Calculated properties

[revPBE] galena (PbS) (Fm-3m), +1.2% uniaxial strain along [001]: theoretical energy gap = 0.7 eV; vs experiment: unstrained PbS (Fm-3m): band gap 0.4 eV (bulk)
[HSE06] orthorhombic CuSe2NbO7 (Cmcm, #63): theoretical energy gap = 1.3 eV
[LDA] hexagonal Sc2Al (P6_3/mmc, #194): theoretical energy gap = 0.0 eV
[revPBE+D3(BJ)] monoclinic Cd4CuGaO6 (P2/m, #10): theoretical energy gap = 0.0 eV
[GW (G₀W₀@PBE)] zinc blende silicon carbide: theoretical energy gap = 2.2 eV; vs experiment: band gap 2.39 eV (3C, 298 K)
[revTPSS] Mg14ZnAl (Amm2): theoretical energy gap = 0.0 eV
[r²SCAN] rock salt cadmium telluride (Fm-3m, #225), uniaxially strained by -1.5% along [110]: theoretical energy gap = 0.0 eV; vs experiment: unstrained CdTe (zinc blende, F-43m): band gap 1.5 eV
[HSE06] trigonal In3GaSe3S (P3m1, #156), ε_biax = -0.5% in the (0001) plane: theoretical energy gap = 1.3 eV